Crystal	Symmetry	Case	Functional	Result
orthorhombic Au3PdBa4	Pmm2	-	r2SCAN	zz component of the Pd electric-field-gradient tensor in its principal axis system 5.00 ×10²¹ V/m²; asymmetry parameter of the electric field gradient at Pd 0.72; modulus of the palladium nuclear quadrupole coupling e²Qq/h 79.8 MHz; Pd NQR frequency ν_NQR (highest line) 22.1 MHz
NbVIr2Sn2	Pm	193Ir Mössbauer spectrum	r2SCAN	mean IS (vs. metallic Ir) 1.07 mm/s